Co₃Cr(PO₄)₄ (space group Pm) by r²SCAN+U -> distance to the convex hull 46 meV/atom, crystallographic density Dx 3.82 g/cc
La₄AuGeN (space group Cmcm) by DFT-r2SCAN -> bare plasma frequency ωpl 0.66 eV, root mean square (RMS) electron velocity on the Fermi surface 2.06 ×10⁵ m/s, bulk resistivity × electron mean free path 259 ×10⁻¹⁶ Ω m², ωp,min 0.58 eV, plasma frequency along the direction where it is highest 0.78 eV, best-axis ρλ 204 ×10⁻¹⁶ Ω m²
TlCdBr₂F (space group P2₁/m) by r²SCAN+rVV10 -> 4p-projected electron count per Br site in the occupied bands 5.5, occupied Br 4p band centre relative to the VBM -1.56 eV, 2p-projected electron count per F site in the occupied bands 5.7, occupied F 2p band centre relative to the VBM -2.89 eV
K₃Np₃SnSe₈ (space group R-3m) by r²SCAN+rVV10 -> minimum Sn–Se interatomic distance 2.85 Å, minimum Np–Se interatomic distance 2.90 Å, minimum K–Se interatomic distance 3.28 Å
AgMnInTe₃ (space group Cm) by r²SCAN+rVV10 -> magnitude of the Mn spin magnetic moment with spin-orbit coupling 4.31 μ_B
Sc₄Co₃Au (space group P4/mmm) by DFT-r2SCAN -> ρλ product along the least favorable axis 16.1 ×10⁻¹⁶ Ω m², charge-current spin polarization Pj 94 %
KGaZrCl₆ (space group P4₂nm) by r²SCAN+rVV10 -> V/N 31.1 Å^3/atom
Hf₄Ir₇Ge₆ (space group Im-3m) by DFT-r2SCAN -> average Bader volume per Hf atom 12.7 Å3, average Bader volume per Ir atom 19.1 Å3, average Bader volume per Ge atom 14.5 Å3